- ordered MgZn0.25Cd0.75In [P-43m, #215]: vdW-DF-cx (remark: doubtful: it includes the strain energy of another functional's geometry) energy relative to the composition-weighted average of MgZnIn and MgCdIn in their F-43m forms -0.260 meV per atom
- ZrSnO4 [I41/amd, #141]: DFT-r2SCAN lowest zone-center optical phonon frequency (negative if imaginary) 62.55 cm⁻¹
- Pb3Hg2SeTe4 [R-3m, #166]: DFT (LDA) (remark: without LO-TO splitting) highest Γ-point phonon frequency 129 cm⁻¹
- HfTaW2C4 [Cmmm, #65]: DFT-r2SCAN ρ_calc 14.65 g/cc, average nearest-neighbor distance 2.207 Å, cell parameter a 6.304 Å, lattice parameter b 8.869 Å, lattice parameter c 3.144 Å, mean bond length between the W site and its 6 nearest neighbours 2.223 Å
- ZrPt8 [I4/mmm, #139]: HISS density of states within about 0.2 eV of the Fermi energy 0.674 states/eV per atom
- NiGaO3 [P63/mmc, #194]: rev-vdW-DF2 density of states within about 0.2 eV of the Fermi energy 0.257 states/eV per atom, spin polarization P close to the Fermi level 98.35 %, highest spin magnetic moment among all atomic sites 0.749 μB
- HgGa2PbBr4 [C2/m, #12]: GW (G0W0 from r2SCAN) calculated minimum vertical band gap 2.925 eV
- Sc6GaN7 [I4/mmm, #139]: PET-OMAD-S (machine-learned potential) (remark: without LO-TO splitting) highest Γ-point phonon frequency 701 cm⁻¹
- HfCoGe2Si2 [R3m, #160]: DFT-PBEsol calculated bandgap energy 0.00 eV
- K2Cd2F4BrCl [I4mm, #107]: HSE06+BSE refractive index at λ = 589 nm from the Bethe–Salpeter equation 1.737
- BaCdW2O8 [I-4m2]: DFT-HSE06 ρ_calc 6.057 g/cc, average nearest-neighbor distance 1.896 Å, cell parameter a 7.657 Å, lattice parameter c 6.970 Å, mean bond length between the Cd site and its 8 nearest neighbours 2.613 Å
- In2PbBr6 [R3, #146]: DFT-r2SCAN electron band mass 0.99 m0